First-principles data

Compound  System  Functional  Result
gas-phase reaction InMe2(nBu) → InMe2 + nBu  -  PBE0-D3(BJ)  reactant In-C distance to the leaving group 2.178 Å; total Mayer-Wiberg bond order to the leaving ligand 0.82; relaxed force constant of the breaking bond 176 N/m; Bader charge of the leaving ligand in the reactant -0.39 e; ΔE$_{elec}$ for dissociation into unrelaxed fragments 284 kJ mol⁻¹
gas-phase reaction InMe2Et → InMe2 + Et  -  PBE0-D3(BJ)  reactant In-C distance to the leaving group 2.176 Å; total Mayer-Wiberg bond order to the leaving ligand 0.83; relaxed force constant of the breaking bond 177 N/m; Bader charge of the leaving ligand in the reactant -0.39 e; ΔE$_{elec}$ for dissociation into unrelaxed fragments 279 kJ mol⁻¹
gas-phase reaction InCp → In + Cp  -  PBE0-D3(BJ)  reactant In-C distance to the leaving group 2.616 Å; total Mayer-Wiberg bond order to the leaving ligand 1.14; Bader charge of the leaving ligand in the reactant -0.53 e; ΔE$_{elec}$ for dissociation into unrelaxed fragments 349 kJ mol⁻¹
gas-phase reaction In(iPr)3 → In(iPr)2 + iPr  -  PBE0-D3(BJ)  reactant In-C distance to the leaving group 2.198 Å; total Mayer-Wiberg bond order to the leaving ligand 0.80; relaxed force constant of the breaking bond 163 N/m; Bader charge of the leaving ligand in the reactant -0.39 e; ΔE$_{elec}$ for dissociation into unrelaxed fragments 253 kJ mol⁻¹
gas-phase reaction InEt2(hmds) → InEt(hmds) + Et  hmds: bis(trimethylsilyl)amido  PBE0-D3(BJ)  reactant In-C distance to the leaving group 2.164 Å; total Mayer-Wiberg bond order to the leaving ligand 0.83; relaxed force constant of the breaking bond 182 N/m; Bader charge of the leaving ligand in the reactant -0.35 e; ΔE$_{elec}$ for dissociation into unrelaxed fragments 279 kJ mol⁻¹
the gas-phase reaction InH3(CO) → InH3 + CO  -  PBE0-D3(BJ)  reactant In-C distance to the leaving group 2.569 Å; total Mayer-Wiberg bond order to the leaving ligand 0.40; relaxed force constant of the breaking bond 22 N/m; Bader charge of the leaving ligand in the reactant 0.03 e; ΔE$_{elec}$ for dissociation into unrelaxed fragments 32 kJ mol⁻¹
the gas-phase reaction InMe2(nPr) → InMe2 + nPr  -  PBE0-D3(BJ)  reactant In-C distance to the leaving group 2.177 Å; total Mayer-Wiberg bond order to the leaving ligand 0.83; relaxed force constant of the breaking bond 176 N/m; Bader charge of the leaving ligand in the reactant -0.39 e; ΔE$_{elec}$ for dissociation into unrelaxed fragments 284 kJ mol⁻¹
gas-phase reaction In(iBu)Cl2 → InCl2 + iBu  -  PBE0-D3(BJ)  reactant In-C distance to the leaving group 2.149 Å; total Mayer-Wiberg bond order to the leaving ligand 0.86; relaxed force constant of the breaking bond 184 N/m; Bader charge of the leaving ligand in the reactant -0.21 e; ΔE$_{elec}$ for dissociation into unrelaxed fragments 285 kJ mol⁻¹
the gas-phase reaction InMe2(CH2Ph) → InMe2 + CH2Ph  -  PBE0-D3(BJ)  reactant In-C distance to the leaving group 2.198 Å; total Mayer-Wiberg bond order to the leaving ligand 0.74; relaxed force constant of the breaking bond 164 N/m; Bader charge of the leaving ligand in the reactant -0.45 e; ΔE$_{elec}$ for dissociation into unrelaxed fragments 264 kJ mol⁻¹
the gas-phase reaction InMeCl2 → InCl2 + Me  -  PBE0-D3(BJ)  reactant In-C distance to the leaving group 2.126 Å; total Mayer-Wiberg bond order to the leaving ligand 0.88; relaxed force constant of the breaking bond 205 N/m; Bader charge of the leaving ligand in the reactant -0.26 e; ΔE$_{elec}$ for dissociation into unrelaxed fragments 296 kJ mol⁻¹
gas-phase reaction InMe(OH)2 → In(OH)2 + Me  -  PBE0-D3(BJ)  reactant In-C distance to the leaving group 2.122 Å; total Mayer-Wiberg bond order to the leaving ligand 0.90; relaxed force constant of the breaking bond 210 N/m; Bader charge of the leaving ligand in the reactant -0.29 e; ΔE$_{elec}$ for dissociation into unrelaxed fragments 311 kJ mol⁻¹
gas-phase reaction InEt3 → InEt2 + Et  -  PBE0-D3(BJ)  reactant In-C distance to the leaving group 2.179 Å; total Mayer-Wiberg bond order to the leaving ligand 0.83; relaxed force constant of the breaking bond 174 N/m; Bader charge of the leaving ligand in the reactant -0.40 e; ΔE$_{elec}$ for dissociation into unrelaxed fragments 276 kJ mol⁻¹
gas-phase reaction InMe2(OSiH3) → InMe(OSiH3) + Me  -  PBE0-D3(BJ)  reactant In-C distance to the leaving group 2.136 Å; total Mayer-Wiberg bond order to the leaving ligand 0.86; relaxed force constant of the breaking bond 198 N/m; Bader charge of the leaving ligand in the reactant -0.34 e; ΔE$_{elec}$ for dissociation into unrelaxed fragments 300 kJ mol⁻¹
gas-phase reaction In(nPr)3 → In(nPr)2 + nPr  -  PBE0-D3(BJ)  reactant In-C distance to the leaving group 2.183 Å; total Mayer-Wiberg bond order to the leaving ligand 0.83; relaxed force constant of the breaking bond 172 N/m; Bader charge of the leaving ligand in the reactant -0.40 e; ΔE$_{elec}$ for dissociation into unrelaxed fragments 284 kJ mol⁻¹